First-principles data

At the DFT (LDA) level, a neutral Pt vacancy (site 2 of 7) in Rh3Pt13 (Amm2) (32-atom cell, Rh-rich) (remark: doubtful: it includes the strain energy of another functional's geometry) shows a defect formation energy of 1.57 eV.
At the vdW-DF-cx level, the Sb_S (q = 0) defect (6-fold site) in Bi₂Sb₄S₂Te₇ (P3m1) (45-site supercell, all Δμ = 0 relative to the elemental phases) (remark: doubtful: it includes the strain energy of another functional's geometry) shows a defect formation energy of 1.82 eV.
According to BEEF-vdW, the V_Al (q = 0) defect in BiAl₂SbO₈ (Cmmm) (24-site supercell, all Δμ = 0 relative to the elemental phases) has a defect formation energy of 12.49 eV.
According to DFT-PBEsol, the v_Co (q = 0) defect in GaCoFeV (F-43m) (32-site supercell, all Δμ = 0 relative to the elemental phases) has a defect formation energy of 0.76 eV.
According to DFT-r2SCAN, the V_La (q = 0) defect (13-fold site) in In₃La₉O₂ (P-3m1) (28-site supercell, all Δμ = 0 relative to the elemental phases) has a defect formation energy of 1.23 eV.
At the SevenNet-0 (machine-learned potential) level, the Zrᵢ (q = 0) defect in TaZr₂C₂ (C2/c) (30-site supercell, all Δμ = 0 relative to the elemental phases) shows a defect formation energy of 3.65 eV.
According to MACE-MPA-0 (machine-learned potential), the V_Y (q = 0) defect in Pd₄YMg₃ (P4/mmm) (32-site supercell, all Δμ = 0 relative to the elemental phases) has a defect formation energy of 2.72 eV.
According to mBEEF, a neutral Pt-on-Sn antisite (site 1 of 2) in Sn4PtSe10 (P-3m1) (45-atom cell, from the pure elements) (remark: doubtful: it includes the strain energy of another functional's geometry) has a defect formation energy of -0.71 eV.
According to N12, a neutral B interstitial in Zr2Sn (I4/mcm) (24-atom cell, Zr-rich) (remark: doubtful: it includes the strain energy of another functional's geometry) has a defect formation energy of 0.62 eV.
At the DFT-PBEsol level, the V_In (q = 0) defect (site 2 of 2) in In₃Sc₂YN₆ (P4/mmm) (48-site supercell, all Δμ = 0 relative to the elemental phases) (remark: doubtful) shows a defect formation energy of 4.31 eV.
According to DFT-PBEsol, the V_Sn (q = 0) defect (site 2 of 2) in Sn₃GaCuO₈ (Cm) (26-site supercell, all Δμ = 0 relative to the elemental phases) has a defect formation energy of 6.60 eV.
At the optB88-vdW level, the V_Mo (q = 0) defect (14-fold site) in Mo₅Hf₅Ge₆ (P321) (32-site supercell, all Δμ = 0 relative to the elemental phases) (remark: doubtful: it includes the strain energy of another functional's geometry) shows a defect formation energy of 0.29 eV.
At the DFT-r2SCAN level, the Se_Ga (q = 0) defect in a sheet of GaNi₅Se₂ (32-site supercell, all Δμ = 0 relative to the elemental phases) shows a defect formation energy of 2.13 eV.
According to r2SCAN-L, the V_W (q = 0) defect (site 3 of 3) in Mo₅W₇ (Cmmm) (24-atom host supercell, W-rich regime) (remark: doubtful: it includes the strain energy of another functional's geometry) has a defect formation energy of 3.12 eV.
At the OFR2 level, a neutral Ga vacancy (site 3 of 3) in Sr2PtPd3Ga4 (P-4m2) (30-atom cell, from the pure elements) (remark: doubtful: it includes the strain energy of another functional's geometry) shows a defect formation energy of 1.82 eV.
At the DFT-r2SCAN level, the V_Ta (q = 0) defect in FeTaB₄ (P6/mmm) (24-site supercell, all Δμ = 0 relative to the elemental phases) (remark: doubtful: it includes the strain energy of another functional's geometry) shows a defect formation energy of 2.80 eV.